Simulation summary

We ran HSE06+D3 on a nanosheet of MgAu2F8 (C2/m, #12) (1 layer) and found that its ionization potential is 9.6 eV.
We ran HISS+SOC on a nanosheet of ZnPSeS2 (C2/m, #12) (2 layers) and found that its ionization potential is 6.9 eV.
When the (11-20) surface of Sr2CuO2Br (R-3m, #166) (6.0 Å film) is calculated with r2SCAN+SOC, the ionization potential is 3.2 eV.
When the (010) surface of Cu2SiSe3 (Cc) (17.4 Å film) is calculated with TASK, the ionization potential is 5.1 eV.
When the (100) surface of In4AlPAs4 (I-4m2) (6.3 Å film) is calculated with GGA-PBEsol, the ionization potential is 5.0 eV.
When the (11-20) surface of NaIBr2 (P63/mmc, #194) (6.9 Å film) is calculated with LDA, the ionization potential is 5.9 eV.
We ran HSE on the (010) surface of Ti3VO8 (Immm, #71) (9.7 Å film) and found that its ionization potential is 7.9 eV.
When the (10-10) surface of Cs3Cl2Br (P-3m1, #164) (8.6 Å film) is calculated with PBEsol+D3(BJ), the ionization potential is 5.1 eV.
When a neutral fluorine monovacancy (site 5 of 6) in a sheet of CaSb2F12 (30-atom cell) is calculated with GGA-PBEsol (remark: doubtful), the ionization potential is 7.7 eV.
We ran r²SCAN on the (001) surface of Ti2GeO6 (C2/c) (10.1 Å film) and found that its ionization potential is 7.8 eV.
We ran r2SCAN+rVV10 on a sheet of ScSbSeTe2 and found that its ionization potential is 5.5 eV.
When the (110) surface of Rb2ReBr6 (Fm-3m) (11.1 Å film) is calculated with GGA-PBEsol (remark: not the ground state), the ionization potential is 5.5 eV.
When the (100) surface of LaAgOSe (P4/nmm, #129) (10.2 Å film) is calculated with r2SCAN+D4, the ionization potential is 3.8 eV.
We ran HSE on the (100) surface of YSc4N5 (I4/m, #87) (7.2 Å film) and found that its ionization potential is 4.0 eV.
We ran LDA on the (010) surface of KTl2Br3 (Immm) (16.4 Å film) and found that its ionization potential is 5.7 eV.
When the (10-10) surface of CsIBr2 (R-3m, #166) (3.7 Å film) is calculated with LDA (remark: doubtful: a label or description may not fit the structure that was computed), the ionization potential is 6.5 eV.